{"formula": "rock-salt zinc monoxide", "sg": "Fm-3m", "case": "(110) face, film thickness 4.6 Å", "xc": "PBE+D3", "remark": "doubtful: it includes the strain energy of another functional's geometry", "specific surface energy [J/m^2]": 1.93}
{"formula": "bcc elemental iron", "case": "(001) face, film thickness 11.3 Å", "observed": "Fe (Im-3m): mean surface energy = 1.95 J/m²", "xc": "DFT-PBE", "specific surface energy [J/m^2]": 2.54}
{"formula": "rock-salt CaSe", "sg": "Fm-3m", "case": "(001) surface, 14.7 Å film", "xc": "DFT-r2SCAN", "remark": "doubtful: it includes the strain energy of another functional's geometry", "specific surface energy [J/m^2]": 0.43}
{"formula": "4H-Ag", "sg": "P63/mmc", "case": "(0001) surface, 11.7 Å film", "observed": "Ag (Fm-3m): mean surface energy = 1.14 J/m² (crystal-vapor)", "xc": "WC", "remark": "doubtful: it includes the strain energy of another functional's geometry", "specific surface energy [J/m^2]": 1.01}
{"formula": "ilmenite NaSbO3", "sg": "R-3", "case": "(10-11) surface, 13.5 Å film", "xc": "PET-MAD-S 1.6 (machine-learned potential)", "specific surface energy [J/m^2]": 1.17}
{"formula": "NiPdGeSi", "sg": "Pmn2_1", "case": "(100) face, film thickness 5.2 Å", "xc": "DFT-PBEsol", "specific surface energy [J/m^2]": 1.56}
{"formula": "zirconium disilicide", "sg": "Fddd", "case": "(110) face, film thickness 11.0 Å", "xc": "DFT-r2SCAN", "specific surface energy [J/m^2]": 2.02}
{"formula": "Ba2PCl", "sg": "R-3m", "case": "(11-20) face, film thickness 6.9 Å", "xc": "DFT-r2SCAN", "specific surface energy [J/m^2]": 0.69}
{"formula": "Al4GaAs5", "sg": "Cm", "case": "(010) face, film thickness 4.0 Å", "xc": "r2SCAN+D4", "remark": "doubtful: it includes the strain energy of another functional's geometry", "specific surface energy [J/m^2]": 0.76}
{"formula": "Ti2SiGe3", "sg": "C2", "case": "(100) face, film thickness 8.7 Å", "xc": "MACE-MPA-0 (machine-learned potential)", "specific surface energy [J/m^2]": 1.40}
{"formula": "Sn2CGe", "sg": "R3m", "case": "(11-20) face, film thickness 5.9 Å", "xc": "PET-OMat-S (machine-learned potential)", "specific surface energy [J/m^2]": 0.30}
{"formula": "MgAl", "sg": "P2/m", "case": "(001) surface, 7.6 Å film", "xc": "DFT-PBEsol", "specific surface energy [J/m^2]": 0.67}